HSE06 predicts that Rb3VCO8 (Cm) has a formation energy of -1.72 eV per atom.
MS-B86bl predicts that RbOsF6 (R-3m) has a formation energy of -1.97 eV per atom.
SevenNet-l3i5 (machine-learned potential) predicts that LaAu2InO4 (C2/m) has a formation energy of -1.55 eV per atom.
r2SCAN gives BeHg2Te2Se (Cm) a formation energy of -0.23 eV per atom.
optPBE-vdW predicts that BaMgAg5P2 (P4/mmm) (remark: doubtful: it includes the strain energy of another functional's geometry) has a formation energy of -0.30 eV per atom.
r2SCAN predicts that CrCo3 (P6_3/mmc) has a formation energy of 0.29 eV per atom.
MACE-MPA-0 (machine-learned potential) predicts that Nb4B2PtSe (P-6m2) has a formation energy of -0.57 eV per atom.
PBEsol gives Nb2Pt (P4/nmm) a formation energy of -0.39 eV per atom.
LDA gives Ir5Ru7 (P3m1) (remark: doubtful: it includes the strain energy of another functional's geometry) a formation energy of -0.03 eV per atom.
rSCAN predicts that ZnP2 (R3m) (remark: doubtful: it includes the strain energy of another functional's geometry) has a formation energy of 0.20 eV per atom. Experimentally, ZnP2 (phase not stated) has a formation enthalpy of -101.7 kJ/mol (298 K).
LDA gives Ag2SnWO6 (R3) (remark: doubtful: it includes the strain energy of another functional's geometry) a formation energy of -1.52 eV per atom.
PET-OMat-S (machine-learned potential) predicts that Co2AlCu (P4mm) has a formation energy of -0.13 eV per atom.
LDA gives RbNa2Bi (Pmmn) (remark: doubtful: it includes the strain energy of another functional's geometry) a formation energy of -0.41 eV per atom.
LDA gives MnFe3P4 (Pmm2) a formation energy of -0.41 eV per atom.
LAK gives epsilon-titanium monoxide a formation energy of -2.78 eV per atom. As measured, TiO (α) has a formation enthalpy of -542.66 kJ/mol (298 K).
PBEsol gives MoAsP (P2/c) a formation energy of -0.45 eV per atom.
HSE06 predicts that ordered BaSrSn0.5Ge0.5S4 (Pm) has a formation energy of -1.56 eV per atom.
vdW-DF gives HfTaAl (P6_3/mmc) a formation energy of -0.25 eV per atom.
mBEEF predicts that barium iron tantalate (P4/mmm) (remark: not the ground state) has a formation energy of -2.84 eV per atom.
PBEsol predicts that PbHg5Se6 (C2/m) has a formation energy of -0.18 eV per atom.
MACE-MPA-0 (machine-learned potential) gives TiBi (Pm-3m) a formation energy of 0.02 eV per atom.
MS-B86bl gives ZrZnPbAl (Pmmm) a formation energy of -0.17 eV per atom.
rev-vdW-DF2 gives Sr2SnI6 (R-3m) a formation energy of -1.62 eV per atom.
r2SCAN predicts that Cs3Au2I (P4/mmm) has a formation energy of -0.87 eV per atom.
MACE-MPA-0 (machine-learned potential) predicts that Ag3AuS2 (R32) has a formation energy of -0.08 eV per atom.
r2SCAN predicts that Ca3IrO6 (Fm-3m) has a formation energy of -2.12 eV per atom.
PBEsol gives Hf3TiO8 (I-42m) a formation energy of -3.42 eV per atom.
PET-MAD-S 1.6 (machine-learned potential) predicts that In4Bi (P-3m1) has a formation energy of 0.05 eV per atom.
PET-OMAD-S (machine-learned potential) predicts that ordered Ge0.5Sn0.5Se0.75Te0.25 (P4mm) has a formation energy of -0.29 eV per atom.
PET-OMat-S (machine-learned potential) predicts that V2CoIn (Immm) has a formation energy of 0.08 eV per atom.
PBEsol gives MnFe2PtCo2 (P4mm) (remark: doubtful) a formation energy of -0.05 eV per atom.
HSE06 gives Au7Ni2 (P-31m) (remark: doubtful: it includes the strain energy of another functional's geometry) a formation energy of 0.13 eV per atom.